First-principles data

When a Bi-on-Te substitution (Bi<sub>Te</sub>) in ordered Hg<sub>0.25</sub>Zn<sub>0.75</sub>Se<sub>0.75</sub>Te<sub>0.25</sub> (space group P3m1) (1 in 4) is calculated with r²SCAN+rVV10 (remark: doubtful: the moment doesn't fit the electron count, so bands are partly filled on this k-mesh), the net spin magnetisation per cell is 0.667 μ_B and the largest atomic spin magnetic moment is 0.146 μ_B.

When the (110) face of Pb<sub>3</sub>SnSe<sub>4</sub> (space group P4/mmm) (6.1 Å film) is calculated with HSE06 hybrid DFT, the surface formation energy is 0.07 J/m2.

We ran r2SCAN meta-GGA on the (10-10) surface of Y6AlSb2 (space group P-62m) (7.1 Å film) and found that its ⟨d<sub>NN</sub>⟩ is 3.064 Å, its distance between the top and bottom atomic planes of the slab is 5.182 Å and its smallest interatomic separation is 3.024 Å.

When a Sb-on-Ge substitution (Sb<sub>Ge</sub>) in Cu<sub>2</sub>GeS<sub>2</sub>Se (space group Imm2) (1 in 5) is calculated with DFT (PBEsol), the N(E) within ~0.4 eV of E<sub>F</sub> is 0.218 states/eV per atom.

We ran PET-OMAD-S (machine-learned potential) on Ga3Al2As4Sb (space group Cm) and found that its bulk modulus B<sub>0</sub> is 61 GPa.

We ran HSE06 hybrid DFT on a Ge-on-In substitution (Ge<sub>In</sub>) (site 1 of 2) in Sc<sub>2</sub>In<sub>3</sub>AlN<sub>6</sub> (space group P2/m) (1 in 6) and found that its calculated widest band gap in the vicinity of the Fermi level is 0.719 eV and its calculated energy gap between occupied and unoccupied states is 0.000 eV.

When the (110) face of MnCo<sub>4</sub> (space group I4/m) (7.7 Å film) is calculated with r2SCAN meta-GGA, the ⟨d<sub>NN</sub>⟩ is 2.378 Å, the distance between the top and bottom atomic planes of the slab is 6.704 Å and the smallest interatomic separation is 2.291 Å.

When W substituting for Mg in bridgmanite (MgSiO3) (space group Pnma) (1 in 8) is calculated with r2SCAN meta-GGA (remark: doubtful: two programs disagree under PBEsol), the largest atomic spin magnetic moment is 1.082 μ_B.

We ran HSE06 hybrid DFT on the (010) face of La<sub>2</sub>RuFeSi<sub>4</sub> (space group Amm2) (4.2 Å film) and found that its N(E) within ~0.2 eV of E<sub>F</sub> is 0.294 states/eV per atom.

When Co substituting for Pt (site 3 of 3) in PtS (space group P42/m) (6.25% Co) is calculated with TM, the net spin magnetisation per cell is 1 μ_B and the largest atomic spin magnetic moment is 1.044 μ_B.

We ran DFT (PBEsol) on the (10-10) surface of PtNi3 (space group R-3m) (4.5 Å film) and found that its magnetic moment is 0.64 μB per atom.

We ran HSE06 hybrid DFT on ScZrRu<sub>2</sub> (space group Fm-3m) (remark: doubtful: the average over energy may be far from the value at the Fermi level itself, and can even change the other way) and found that its N(E) within ~0.4 eV of E<sub>F</sub> is 0.352 states/eV per atom.